First-principles data

Calculations on the (110) surface of Tb2Ge2O7 [Fd-3m] with r2SCAN meta-GGA (remark: may be polar) yield a surface energy of 1.64 J/m².